Simulation summary

gaseous ZrF2(NH2)⁻ (singlet, anion of: amidodifluorozirconium) was studied in ωB97X-D3(BJ), where its E$_{ZPE}$ equals 0.725 eV, its lowest vibrational frequency in the harmonic approximation equals 95 cm-1 and its highest harmonic vibrational frequency equals 3655 cm-1.
gaseous SiHMe3 (name: trimethylsilane) was studied in ωB97X-D3(BJ), where its E$_{ZPE}$ equals 3.253 eV.